r2SCAN+rVV10 predicts that O/Ru(101̄0) with 2.2 O atoms nm⁻² adsorbed on the originally clean surface (0.92 nm² supercell) (remark: from a provisional projection; r2SCAN+rVV10's magnetism here may be an artefact) has an ICOHP_avg,before of retained Ru–Ru back bonds for surface Ru that ends up bonded to 1 added O of -1.61 eV and an average back-bond ICOHP to Ru after surface modification (unbroken bonds, surface Ru with 1 added O) of -1.45 eV.